DFT results

ordered Ta₀.₇₅Nb₀.₂₅Co₂ (space group R3m) (without spin polarization) was studied in RPBE, where its theoretical VBM–CBM gap equals 0.00 eV.

TiTaSi₄ (space group F222) (under biaxial strain of -2% in the (010) plane) was studied in DFT-r2SCAN (remark: doubtful), where its strain energy equals 19.48 meV per atom.